Computed values

According to r2SCAN meta-GGA, the V-Cu-Al compound VCuAl2 (P4/mmm, No. 123) has a volume of 13.5 Å³ per atom. At the r2SCAN meta-GGA level, the nickel zinc antimonide NiZnSb2 (P-3m1, No. 164) shows a volume of 19.7 Å³ per atom. According to r2SCAN+rVV10, Hg8Cd7RuTe8Se8 (P1) has a volume of 31.3 Å³ per atom. At the r2SCAN meta-GGA level, the potassium vanadium oxide KV3O7 (Pmmn, No. 59) shows a volume of 14.5 Å³ per atom.